DFT results

hcp Cd
functional: r2SCAN meta-GGA
remark: doubtful: the k-mesh, or the interpolation on it, may be too coarse
density of states within about 0.2 eV of the Fermi level: 0.204 states/eV per atom
mean Fermi velocity: 15.02 10⁵ m/s

Ba2SrNa [P4mm, no. 99], with the lattice vectors of Ba2SrCa
functional: HSE06 hybrid DFT
density of states within about 0.2 eV of the Fermi level: 1.113 states/eV per atom
mean Fermi velocity: 2.830 10⁵ m/s

YGaN2 [P-4m2, no. 115]
functional: HSE06@PBE
computed smallest direct gap: 2.870 eV

ScRh3 [Pm-3m]
functional: r2SCAN meta-GGA
lowest optical phonon at the zone centre (negative if imaginary): 152.3 cm⁻¹
electron-phonon coupling constant λ: 0.445
electrons' mean free path at 300 K: 6.537 nm

Sc2Ag3 [I4/mmm]
functional: GGA-PBEsol
volume: 18.6 Å³ per atom

Cs5H3F2 [C2/m, no. 12]
functional: GGA-PBEsol
mean electron mass: 0.62 electron masses

SrGaPO [P3m1, no. 156]
functional: PBEsol+D3
hole mass (harmonic mean over directions): 0.256 m_e

Zr6WPt [I4/mmm, no. 139], P = 4.5 GPa
functional: r2SCAN meta-GGA
remark: without LO-TO splitting
top optical phonon: 210 cm⁻¹